compound, space group, method, cell volume per atom [Å3/atom]
K2Na2S3Se3, "P1, No. 1", r2SCAN+rVV10, 25.0